First-principles data

tetragonal Rb2K2OI2 [I4/mmm, #139] was studied in HSE06, where its calculated minimum direct energy gap equals 2.44 eV. Within r2SCAN, monoclinic Fe7Co4Ga [C2/m, #12] is found to have a bulk modulus K of 193 GPa. Within r2SCAN, Y4C7 [P21/c] is found to have a ρ_calc of 4.59 g/cc, a formation energy with respect to competing phases of -40 meV per atom and a cohesive energy of 6.79 eV/atom. Within the study of adsorption in the RPA (on RPBE's orbitals and structures), a tetragonal CaHfIr(001) slab [P4/nmm, #129] is found to have a RPA site-preference energy of CO (top minus best other site) of 0.08 eV. La2Cu2In [P4/mbm] was studied in PBEsol, where its magnetic moment per atom equals 0.0 μ_B/atom. Within r²SCAN+rVV10, an orthorhombic CuPtSbS2(001) slab [Pnma, #62] is found to have a workfunction of 5.1 eV. Within r²SCAN+rVV10, Mg4NiRh [P6222] is found to have a magnetic moment per atom of 0.0 μ_B/atom. monoclinic UFeGe was studied in r2SCAN, where its bulk modulus K equals 96 GPa. Within r2SCAN, a rhombohedral LiMgF3(01-12) slab [R3c, #161] is found to have a γ_surf of 0.9 J m-2. Ga2TeSe2 [I41md] was studied in r²SCAN+rVV10 (remark: with most of the surface rearranged), where its Wulff shape flatness equals 1 and its weighted surface energy of the Wulff shape equals 0.59 J m-2. Within G0W0@r²SCAN, Sr6CaZr(BO3)6 [R-3] is found to have a calculated G₀W₀ quasiparticle band gap of 7.40 eV. Li2Y2B2TeO10 [P21/c] was studied in G0W0@r²SCAN (with r²SCAN's spin-orbit coupling added), where its minimum vertical band gap from one-shot GW with spin-orbit coupling equals 6.45 eV and its calculated G₀W₀+SOC gap difference Eg(direct) − Eg(fundamental) equals 0.07 eV.